germanium-doped c-BN (F-43m) (Ge on 3.12% of N sites, 2.7×10²¹ Ge atoms per cm³), periodic array of neutral dopants, at the undoped r2SCAN lattice, site symmetry 3m, no spin-orbit coupling by DFT-r2SCAN (remark: not checked against measurements; another form is close in energy, and other methods may prefer it) -> theoretical average energy of the lowest majority-spin dopant band in the gap above the VB edge 1.62 eV, theoretical E$_{min}$(IB, majority spin) − E$_{VBM}$ for the lowest in-gap impurity band 1.37 eV, theoretical maximum energy of the lowest majority-spin defect band in the gap above the valence band edge 2.01 eV, occupancy of the lowest majority-spin impurity band in the band gap 100 %, Ge site-projected fraction of the lowest majority-channel impurity band in the gap 33 %, localisation on the atoms neighbouring Ge of the lowest majority-spin in-gap impurity band 28 %
zinc-blende GaP [F-43m], N on P's site next to Si on Ga's site, charge 0, C3v symmetry, local vibrational mode: the 2nd highest of 2, shared by the defect's N and Si, 2-fold degenerate by HSE06 at r2SCAN's lattice -> ω$_{harm}$ (64-site cell, 1 k-point) 435 cm-1
previously adsorbate-free (110) face of rutile-structure GeO$_{2}$ in which 2 fluorine atoms take the place of each of 0.9 oxygen atoms per nm², reaction O(surface) + F2(g) → 2 F(surface) + 1/2 O2(g), 1.07 nm² cell by r2SCAN+rVV10 (remark: not checked against measurements; sensitive to the slab's thickness) -> mean reaction energy between zero coverage and this coverage -4.82 eV
one N atom on free-standing graphene with a trivacancy, where it lands by RPBE-D3(0) on r2SCAN+rVV10 geometries (remark: bonds of the sheet break open) -> net spin moment 1 Bohr magnetons
amorphous mixed oxide of indium, gallium and zinc in the atomic proportions 4:1:1, O atom (neighbours Ga at 1.82 Å (which has 4 O), In at 2.10 Å (4 O), In at 2.14 Å (5 O); 2.39 Å from the defect) at an O vacancy (charge 0; the missing O was bonded to 2 In and 1 Ga; nearest metals Ga at 1.6 Å, In at 1.8 Å, In at 2.5 Å, In at 3.3 Å and In at 3.5 Å), 1 eV broadening, energy scale calibrated to ZnO's measured peak by r2SCAN with half a core hole (remark: not checked against measurements; a learned potential made the glass) -> O K-edge absorption cross section at the 1st of 2 peaks 1.19 Mb, absolute height of the 2nd of 2 peaks in the oxygen K-edge absorption spectrum 0.49 Mb
bare h-La$_{2}$O$_{3}$(0001), band of the antisymmetric C-H stretch of CH3 bonded to N (the higher in wavenumber of 2 such; one mode per cell) at the reacting site after the step SiMe3(NMe2) → SiMe3* + NMe2*, 1.2 nm² cell by DFT-PBEsol (remark: such values missed their lab check in r2SCAN+rVV10; the product may have lower forms) -> ω$_{harm}$ 2935 cm-1
trimethylsilylated α-cristobalite SiO$_{2}$(101) (2.4 OSiMe3/nm², 2.4 OH/nm²), Si atom (in a molecule with no bond to the surface; bonded to 4 O) of intact adsorbed Si(OEt)4, coverage 0.61 per nm² by r2SCAN ΔSCF on r2SCAN+rVV10 geometries (remark: its lab check passed, but had no case like this; one of several forms of this termination) -> Si 2p3/2 BE (vs. E$_{vac}$ of the adsorbate-free surface, one-point calibration to experiment) 107.29 eV, Si 2p3/2 core-level shift with respect to the substrate line -0.55 eV, Si 2p3/2 core-level shift excluding final-state screening, relative to the same line of the substrate -0.53 eV, relaxation contribution to the Si 2p3/2 chemical shift with respect to the substrate peak -0.02 eV
Cd–S bond cleavage in Cd(OH)(H$_{2}$O)$_{2}$-SH (a cluster model of CdS) by HCl in aqueous solution, 3 further explicit waters, etchant at 1 mol/L, its parts already together, a path on which the metal first binds the new group by ωB97M-V/SMD//B3LYP-D4 (remark: this method missed its lab check; includes the metal's uptake of water; the metal may hold too few waters) -> ΔE$_{elec}$ of the reactant complex vs. separated reactants -149.1 kJ mol⁻¹, ΔE$_{elec}$ of TS1 (Cd-Cl formation) vs. separated reactants -138.4 kJ mol⁻¹, E$_{el}$(intermediate) − E$_{el}$(separated reactants) with the bond intact and a new non-H2O ligand on the metal -166.8 kJ mol⁻¹, electronic energy change from the isolated reactants to transition state 2 (Cd-S bond dissociation) -105.9 kJ mol⁻¹, relative electronic energy of the product complex (separated reactants set to zero) -112.3 kJ mol⁻¹